DFT results

compound	symmetry	method	result
Sn₂Pb₂Se₂TeS	Cm	HSE	cell volume per atom 29.2 Å³ per atom
YAuZn2Ga	I-4m2	HSE	lowest optical phonon frequency at Γ (imaginary shown as negative) 57.53 1/cm